Calculated properties

crystal  symmetry  case  theory  remark  result
wurtzite GaN  P63mc  Mg incorporated on the Ga sublattice (Mg_Ga), charge state -1, free-carrier scattering neglected, defect concentration 1 × 10²⁰ cm⁻³  r2SCAN + T-matrix and Boltzmann transport  this method missed its lab check on dopants that give free carriers; the defect's scattering is probably a little low  in-plane (⊥ c) lattice thermal conductivity at room temperature 167 W/m-K; κL ∥ c at room temperature 163 W/m-K
β-Ga2O3  C2/m  Mg on Ga's site, octahedral Ga site, charge -1, no free-carrier scattering, 1e20 defects/cm³, averaged over directions  HSE06 (partly with r2SCAN force constants) + T-matrix and Boltzmann transport  the same calculation in r2SCAN missed its lab check on dopants that give free carriers; the defect's scattering is probably a little low  lattice thermal conductivity at room temperature with defect scattering from force-constant changes only 15.9 W/m-K
wurtzite AlN  P63mc  Pt incorporated on the Al sublattice (Pt_Al), neutral charge state, spin moment 3 μB, defect density 1×10²⁰ cm⁻³  r2SCAN + T-matrix and Boltzmann transport  this method missed its lab check; leaves out scattering by the defect's spin or reorientation  in-plane (⊥ c) lattice thermal conductivity at room temperature 119 W/m-K; κL ∥ c at room temperature 128 W/m-K
4H-SiC  -  Ca incorporated on the Si sublattice (Ca_Si), 4H phase, silicon k position, q = -2, 1×10²⁶ defects/m³, orientation-averaged, no scattering by free electrons or holes  PBEsol (partly with r2SCAN force constants) + T-matrix and Boltzmann transport  the same calculation in r2SCAN missed its lab check on dopants that give free carriers; the defect's scattering is probably a little low; from a small supercell, whose images affect the defect strongly  lattice thermal conductivity (T = 300 K, boundary mean free path Λb = 20 nm) 24.4 W/m-K; lattice thermal conductivity (T = 300 K, boundary mean free path Λb = 100 nm) 50.9 W/m-K; lattice thermal conductivity (T = 300 K, boundary mean free path Λb = 1000 nm) 86.0 W/m-K
ZnInGaO4  R3m  Hf on In's site, ordered model, charge +1, no free-carrier scattering, 1e20 defects/cm³, averaged over directions  r2SCAN + T-matrix and Boltzmann transport  this method missed its lab check on dopants that give free carriers; the real, disordered material conducts heat much less well  κ_lat at room temperature with the defects modeled as pure mass disorder 23.1 W/m-K
cubic C  Fd-3m  substitutional K dopant (K_C), defect density 1e20 cm-3, +1 charge state, 2 unpaired spins, electron-phonon scattering not included  r2SCAN + T-matrix and Boltzmann transport  this method missed its lab check on dopants that give free carriers; leaves out scattering by the defect's spin or reorientation  κ_lat at room temperature with the defects modeled as pure mass disorder 820 W/m-K; lattice thermal conductivity at room temperature with defect scattering from force-constant changes only 646 W/m-K
wurtzite ZnO  P63mc  Zr incorporated on the Zn sublattice (Zr_Zn), charge state +2, free-carrier scattering neglected, defect concentration 1 × 10²⁰ cm⁻³  HSE06 (partly with r2SCAN force constants) + T-matrix and Boltzmann transport  the same calculation in r2SCAN missed its lab check on dopants that give free carriers; the defect's scattering is probably a little low; the change in the bonds probably reaches beyond the atoms calculated  in-plane (⊥ c) lattice thermal conductivity at room temperature 35.3 W/m-K; κL ∥ c at room temperature 30.5 W/m-K
B3 AlP  -  Mg incorporated on the Al sublattice (Mg_Al), charge state -1, free-carrier scattering neglected, defect concentration 1 × 10²⁰ cm⁻³  PBEsol (partly with r2SCAN force constants) + T-matrix and Boltzmann transport  the same calculation in r2SCAN missed its lab check on dopants that give free carriers  κ_lat at room temperature with the defects modeled as pure mass disorder 82.3 W/m-K
BN  F-43m  C on B's site, neutral, 1 unpaired electron, 1e20 defects/cm³  PBEsol (partly with r2SCAN force constants) + T-matrix and Boltzmann transport  the same calculation in r2SCAN missed its lab check; leaves out scattering by the defect's spin or reorientation  κ_lat at room temperature with the defects modeled as pure mass disorder 866 W/m-K; lattice thermal conductivity at room temperature with defect scattering from force-constant changes only 634 W/m-K
zinc-blende AlAs  -  Co incorporated on the Al sublattice (Co_Al), defect density 1e20 cm-3, -1 charge state, 3 unpaired spins, electron-phonon scattering not included  r2SCAN + T-matrix and Boltzmann transport  this method missed its lab check on dopants that give free carriers; the defect's scattering is probably a little low; leaves out scattering by the defect's spin or reorientation  lattice thermal conductivity at room temperature with defect scattering from force-constant changes only 79.7 W/m-K
beta-Si3N4  -  O in an interstitial position (O_i), charge state -2, free-carrier scattering neglected, defect concentration 1 × 10²⁰ cm⁻³  HSE06 (partly with r2SCAN force constants) + T-matrix and Boltzmann transport  the same calculation in r2SCAN missed its lab check on dopants that give free carriers; the defect's scattering is probably a little low; this method makes the pure crystal's conductivity far too high  in-plane (⊥ c) lattice thermal conductivity at room temperature 85.6 W/m-K; κL ∥ c at room temperature 165 W/m-K
monoclinic HfO2  P21/c  Mg incorporated on the Hf sublattice (Mg_Hf), defects of charge -2 at 1×10²⁰ cm⁻³, no scattering by free electrons or holes, mean over crystal directions  r2SCAN + T-matrix and Boltzmann transport  this method missed its lab check on dopants that give free carriers; the defect's scattering is probably a little low; the host's anharmonic force constants fit less well than usual  lattice thermal conductivity at room temperature with defect scattering from force-constant changes only 10.0 W/m-K
zinc-blende GeSi  F-43m  Hf incorporated on the Si sublattice (Hf_Si), ordered cell, neutral defect  PBEsol (partly with r2SCAN force constants) + T-matrix and Boltzmann transport  the same calculation in r2SCAN missed its lab check; from a small supercell, whose images affect the defect strongly; the real, disordered material conducts heat much less well  300 K lattice thermal conductivity at a defect density of 1E17 cm-3 107 W/m-K; κ_lat(300 K) at a defect concentration of 1×10¹⁸ cm⁻³ 94.3 W/m-K; phonon thermal conductivity at room temperature and a defect density of 1 × 10¹⁹ cm⁻³ 61.4 W/m-K; phononic thermal conductivity at room temperature with 1 × 10²⁰ defects per cubic centimeter 27.8 W/m-K
c-BP  -  H in an interstitial position (H_i), charge state -1, free-carrier scattering neglected  r2SCAN + T-matrix and Boltzmann transport  this method missed its lab check on dopants that give free carriers  300 K lattice thermal conductivity at a defect density of 1E17 cm-3 472 W/m-K; κ_lat(300 K) at a defect concentration of 1×10¹⁸ cm⁻³ 464 W/m-K; phonon thermal conductivity at room temperature and a defect density of 1 × 10¹⁹ cm⁻³ 416 W/m-K; phononic thermal conductivity at room temperature with 1 × 10²⁰ defects per cubic centimeter 291 W/m-K; lattice thermal conductivity (LTC) with 1 × 10^21 defects/cm^3 at room temperature 158 W/m-K
cubic GaP  -  Al incorporated on the Ga sublattice (Al_Ga), with 1 × 10²⁰ cm⁻³ of charge-neutral defects  PBEsol (partly with r2SCAN force constants) + T-matrix and Boltzmann transport  the same calculation in r2SCAN missed its lab check  κ_lat at room temperature with the defects modeled as pure mass disorder 71.8 W/m-K; lattice thermal conductivity at room temperature with defect scattering from force-constant changes only 95.1 W/m-K